First-principles data

MgCd2ZnS2O2 [#38], (110)-oriented surface, 8.7 Å thick film; PBE; ionization energy 5.62 eV
chalcopyrite CuGaS2, (110)-oriented surface, 3.8 Å thick film; PBE; surface energy 0.33 J/m2
Y2ScAlO6, (11-20) film, about 8 Å thick, with Se for the outermost O; HSEsol; electron affinity 3.73 eV
TiBr3 [R-3], sheet, 2 layers; r2SCAN; work function 5.23 eV
CdSiSeTe2 [#160], 2D slab, 2L; rev-vdW-DF2; density of states within about 0.2 eV of the Fermi level 0.394 states/eV per atom
ScOs2 [P63/mmc]; r2SCAN; lattice constant a 5.173 Å; lattice constant c 8.570 Å; vs experimental value: a = 5.188, c = 8.505 Å (MgZn2 type (C14))
Sr3P4 [#9], Se_P center (8-fold site), substituted fraction x = 1/16; PBE (remark: doubtful); net spin moment of the cell 0.333 μB; largest spin moment on one atom 0.039 μB
BaSi2 [#141]; PBE; density of states within about 0.2 eV of the Fermi level 0.331 states/eV per atom